## PtMnSe₃S [No. 6]
r²SCAN+rVV10 results
net magnetic moment μ: 0.5 μB/atom

## GdTe₂(100) surface [No. 129], d_slab = 6.6 Å
HISS results
net magnetic moment μ: 2.4 μB/atom